{"compound": "CuAl3P2Se2", "space_group": "No. 115", "system": "-1% biaxial strain in the (001) plane", "method": "DFT (PBEsol)", "theoretical band-gap energy [eV]": 0.85}
{"compound": "NbSeS4", "space_group": "No. 15", "method": "rSCAN", "remark": "doubtful: it includes the strain energy of another functional's geometry", "mixing energy relative to SeS2 and NbS2 in the C2 structure [meV/atom]": 122.3}
{"compound": "Ti2RuAl", "space_group": "No. 71", "method": "HSE06 hybrid DFT", "remark": "without LO-TO splitting", "highest Γ-point phonon frequency [1/cm]": 329}
{"compound": "strontium tungsten oxide", "space_group": "No. 36", "method": "PBE0", "theoretical band-gap energy [eV]": 4.24}
{"compound": "Ta3Ir6Cu2Au", "space_group": "No. 71", "method": "DFT (PBEsol)", "isotropic aggregate VP [km s⁻¹]": 4.914, "polycrystalline shear wave velocity [km s⁻¹]": 2.566, "θD^el [K]": 349.3}
{"compound": "CGe12Si3", "space_group": "No. 156", "method": "HSE06 hybrid DFT", "V/N [Å3/atom]": 21.0}
{"compound": "IrNiSb", "space_group": "No. 129", "method": "r2SCAN meta-GGA", "ρ [g cm⁻³]": 13.35, "mean nearest-neighbour distance [Å]": 2.530, "lattice parameter a [Å]": 3.799, "unit-cell edge length c [Å]": 6.424, "average nearest-neighbor distance at the 13-coordinate Ir site [Å]": 2.968}
{"compound": "Sb2Se2Te", "space_group": "R-3m", "expt.": "a = 4.12, c = 29.5 Å (hexagonal, single crystal, approximate, end of single-phase solid solution range)", "method": "r2SCAN+D3(BJ)", "lattice parameter a [Å]": 4.112, "unit-cell edge length c [Å]": 29.49, "ρ [g cm⁻³]": 6.104, "mean nearest-neighbour distance [Å]": 2.874, "d_min(Sb–first shell) [Å]": 2.807, "distance from Sb to its farthest first-shell neighbor [Å]": 3.141}
{"compound": "Tl3TeBr", "space_group": "No. 12", "system": "-1.5% biaxial strain in the (100) plane", "method": "r2SCAN meta-GGA", "V/N [Å3/atom]": 36.7}
{"compound": "AlB2N3", "space_group": "No. 8", "method": "HSE06 hybrid DFT", "theoretical lowest direct band-gap energy E_dir [eV]": 4.617}
{"compound": "TiZr3O8", "space_group": "No. 121", "method": "r2SCAN+rVV10", "E_f [eV per atom]": -3.69}
{"compound": "TiIr4Al5", "space_group": "No. 123", "method": "MACE-MPA-0 (machine-learned potential)", "V/N [Å3/atom]": 14.1}
{"compound": "Cd2Si2AsSb3", "space_group": "No. 5", "method": "r2SCAN+rVV10", "average electron effective mass [m_e]": 0.06}
{"compound": "IrIn6", "space_group": "P4/mmm", "system": "+3% biaxial strain in the (110) plane, other dimensions held", "method": "DFT (PBEsol)", "DOS within ~0.2 eV of EF [states/eV per atom]": 0.493, "mean in-plane stress (negative in compression) [GPa]": 3.212}
{"compound": "MgCdSe2", "space_group": "No. 8", "method": "r2SCAN meta-GGA", "lattice parameter a [Å]": 14.17, "b [Å]": 4.277, "unit-cell edge length c [Å]": 7.381, "ρ [g cm⁻³]": 4.446, "mean nearest-neighbour distance [Å]": 2.593, "cell angle beta (conventional cell) [°]": 100.1}
{"compound": "PrAuGe", "space_group": "No. 186", "method": "LDA (VWN)", "theoretical band-gap energy [eV]": 0.00}
{"compound": "Sr2AgMg", "space_group": "Amm2", "method": "r2SCAN meta-GGA", "E_f [eV per atom]": -0.14}
{"compound": "Ta2WNbC2", "space_group": "No. 6", "method": "r2SCAN meta-GGA", "E_f [eV per atom]": -0.54}
{"compound": "tetragonal lanthanum orthovanadate", "method": "DFT (PBEsol)", "min. optical phonon freq. at Γ (imag. as negative) [1/cm]": 82.39, "direction-averaged lattice contribution to the thermal conductivity at 300 K [W/(m K)]": 7.652, "basal-plane (⊥ c) lattice thermal conductivity at T = 300 K [W/(m K)]": 6.736, "κph ∥ c at 300 K [W/(m K)]": 9.484, "mean phonon thermal conductivity κph at 300 K, excluding phonon-isotope scattering [W/(m K)]": 7.658}
{"compound": "thallium hafnium bromide", "space_group": "No. 12", "method": "HSE06 hybrid DFT", "remark": "doubtful: it includes the strain energy of another functional's geometry", "E_f [eV per atom]": -1.40}
{"compound": "In3Au3AlAs7", "space_group": "No. 160", "system": "on the lattice of In3Ga3AlAs7", "method": "r2SCAN meta-GGA", "DOS within ~0.4 eV of EF [states/eV per atom]": 0.432}
{"compound": "Li3ScBi2", "space_group": "No. 164", "method": "r2SCAN meta-GGA", "E_f [eV per atom]": -0.70}
{"compound": "GeSiCSn", "space_group": "No. 160", "method": "HSE06 hybrid DFT", "V/N [Å3/atom]": 18.4}
{"compound": "rocksalt yttrium mononitride", "space_group": "No. 225", "system": "-1.5% uniaxial strain along [001]", "method": "optB88-vdW", "strain-induced change in total energy [meV/atom]": 3.387, "stress along the uniaxial loading direction (positive for tension) [GPa]": -4.929}
{"compound": "MoIr", "space_group": "No. 65", "method": "DFT (PBEsol)", "DOS within ~0.2 eV of EF [states/eV per atom]": 0.824, "Fermi velocity averaged over the Fermi surface [10⁵ m/s]": 4.017}
{"compound": "LiAgBiAsO6", "space_group": "No. 146", "method": "r2SCAN meta-GGA", "ω_max(Γ) of the simulation cell [1/cm]": 654.6}
{"compound": "Na6H4IBr", "space_group": "C2/m", "method": "optB88-vdW", "E_f [eV per atom]": -0.76}
{"compound": "Pd6CuAu2Zn3", "space_group": "No. 65", "system": "at 10 GPa", "method": "r2SCAN meta-GGA", "distance from Pd to its farthest first-shell neighbor [Å]": 3.103, "relative volume variation [%]": -5.186}
{"compound": "W2CrS4Se2", "space_group": "No. 156", "method": "rVV10", "E_f [eV per atom]": -0.72}
{"compound": "TiNbCoSi2", "space_group": "No. 119", "system": "at 2.5 GPa", "method": "DFT (PBEsol)", "magnetic moment [μB/atom]": 0.34}
{"compound": "Ba3Sb2O8", "space_group": "No. 166", "system": "-1.2% biaxial strain in the (0001) plane", "method": "r2SCAN meta-GGA", "strain-induced change in total energy [meV/atom]": 1.713, "mean in-plane stress (negative in compression) [GPa]": -1.336}
{"compound": "RbKLi2Te2", "space_group": "No. 99", "method": "GAM", "remark": "without LO-TO splitting", "highest Γ-point phonon frequency [1/cm]": 293}